Calculated properties

C$_{6}$H$_{13}$Cl$_{2}$Fe$_{2}$NO$_{11}$ [Cc] was studied in r2SCAN+U+rVV10, where its effective density of valence states at 300 K equals 4.6e+20 per cm³, its distance to the next valence band of its spin equals 0.00 eV and its distance to the valence top of the other spin equals 0.05 eV.
Within r2SCAN+rVV10, K3Pu3GeS8 [R-3m] is found to have an effective density of valence states at 300 K of 8.6e+20 per cm³, a distance to the next valence band of its spin of 0.03 eV and a distance to the valence top of the other spin of 0.04 eV.
Within r2SCAN+rVV10, C14H12CuN6O2S2 [P-1] is found to have an effective density of valence states at 300 K of 8.7e+20 per cm³, a distance to the next valence band of its spin of 0.43 eV and a distance to the valence top of the other spin of 0.20 eV.
Within r2SCAN+U, MnSb$_{2}$O$_{6}$ [P321] is found to have an effective density of valence states at 300 K of 3.7e+20 per cm³, a distance to the next valence band of its spin of 0.01 eV and a distance to the valence top of the other spin of 0.17 eV.
Within r2SCAN+U, Cu$_{2}$Mn$_{2}$O$_{7}$ [Fdd2] is found to have an effective density of valence states at 300 K of 4.2e+20 per cm³, a distance to the next valence band of its spin of 0.00 eV and a distance to the valence top of the other spin of 0.20 eV.
Within r2SCAN+rVV10, C$_{8}$H$_{16}$Cl$_{2}$O$_{4}$Pu [P$\bar{1}$] is found to have an effective density of valence states at 300 K of 5.1e+20 per cm³, a distance to the next valence band of its spin of 0.01 eV and a distance to the valence top of the other spin of 0.10 eV.
Within r2SCAN+U, PbNi$_{2}$GeO$_{6}$ [R3] is found to have an effective density of valence states at 300 K of 1.3e+21 per cm³, a distance to the next valence band of its spin of 0.00 eV and a distance to the valence top of the other spin of 0.07 eV.
Na$_{2}$AcPuSe$_{4}$ [P2/m] was studied in r2SCAN+rVV10, where its effective density of valence states at 300 K equals 1e+20 per cm³, its distance to the next valence band of its spin equals 0.02 eV and its distance to the valence top of the other spin equals 1.09 eV.
Within r2SCAN+U, MgCm2VO6 [C2/m] is found to have an effective density of valence states at 300 K of 3.2e+20 per cm³, a distance to the next valence band of its spin of 1.18 eV and a distance to the valence top of the other spin of 1.00 eV.
Within r2SCAN+U, Mn$_{3}$(P$_{2}$O$_{7}$)$_{2}$ [P1] is found to have an effective density of valence states at 300 K of 5.5e+20 per cm³, a distance to the next valence band of its spin of 0.00 eV and a distance to the valence top of the other spin of 1.31 eV.
Within r2SCAN+rVV10, Rb$_{2}$LiGdI$_{6}$ [Fm$\bar{3}$m] is found to have an effective density of valence states at 300 K of 2.4e+20 per cm³, a distance to the next valence band of its spin of 0.00 eV and a distance to the valence top of the other spin of 0.01 eV.
Within r2SCAN+U, NbVF$_{6}$ [P$\bar{1}$] is found to have an effective density of valence states at 300 K of 3.5e+20 per cm³ and a distance to the next valence band of its spin of 0.49 eV.
Na2AgNiF6 [P21/c] was studied in r2SCAN+U, where its effective density of valence states at 300 K equals 4.6e+19 per cm³, its distance to the next valence band of its spin equals 0.40 eV and its distance to the valence top of the other spin equals 0.53 eV.
Within r2SCAN+rVV10, La$_{3}$TiSe$_{6}$ [Cmc2$_{1}$] is found to have an effective density of valence states at 300 K of 6.8e+20 per cm³, a distance to the next valence band of its spin of 0.00 eV and a distance to the valence top of the other spin of 1.44 eV.
Within r2SCAN+rVV10, KTlPuBr$_{6}$ [P$\bar{3}$1c] is found to have an effective density of valence states at 300 K of 2.3e+19 per cm³, a distance to the next valence band of its spin of 0.07 eV and a distance to the valence top of the other spin of 0.02 eV.
CaCu3Fe2Sb2O12 [Pn-3] was studied in r2SCAN+U, where its effective density of valence states at 300 K equals 1.7e+20 per cm³, its distance to the next valence band of its spin equals 0.00 eV and its distance to the valence top of the other spin equals 0.31 eV.